1. RbCdInCl6 (P312): HSE06 hybrid DFT (remark: doubtful: it includes the strain energy of another functional's geometry) formation enthalpy -1.4 eV per atom
2. SrMgIn2Ga2 (P-3m1, trigonal): HSE06 hybrid DFT (remark: doubtful: it includes the strain energy of another functional's geometry) formation enthalpy -0.3 eV per atom
3. PbH4 (I-43m, cubic): SCAN+rVV10 formation enthalpy 0.5 eV per atom
4. La3Li3Bi4 (I-43d, cubic): r2SCAN meta-GGA formation enthalpy -0.9 eV per atom
5. CrIn12 (Im-3, cubic): HSE06 hybrid DFT (remark: not the ground state) formation enthalpy 0.0 eV per atom
6. Al2B2NAs3 (Amm2, orthorhombic): vdW-DF3-opt1 formation enthalpy -0.1 eV per atom
7. FeAg2Al3Ga3 (P-62m, hexagonal): DFT-LDA (remark: doubtful: it includes the strain energy of another functional's geometry) formation enthalpy -0.1 eV per atom
8. MnPb2 (I4/mcm, tetragonal): DFT (PBEsol) (remark: not the ground state) formation enthalpy 0.3 eV per atom
9. Hf4C2TeSe (P-6m2, hexagonal): HSE06 hybrid DFT formation enthalpy -1.1 eV per atom
10. PbSnS3 (P4/mbm, tetragonal): DFT (PBEsol) formation enthalpy -0.3 eV per atom
11. ZrTaCoSi2 (I-4m2, tetragonal): SevenNet-l3i5 (machine-learned potential) formation enthalpy -0.6 eV per atom
12. RaMgBiH (P3m1, trigonal): SCAN+rVV10 formation enthalpy -0.7 eV per atom
13. InGa4P4Sb (R3m, rhombohedral): DFT (PBEsol) formation enthalpy -0.3 eV per atom
14. Bi4Sb2Te9 (Cm, monoclinic): PET-OMat-S+D3(BJ) (machine-learned potential) formation enthalpy -0.2 eV per atom
15. La2Ir4GaGe3 (P-4m2, tetragonal): HSE06 hybrid DFT formation enthalpy -0.9 eV per atom
16. EuCd2 (Imma, orthorhombic): N12 (remark: doubtful: it includes the strain energy of another functional's geometry) formation enthalpy -0.3 eV per atom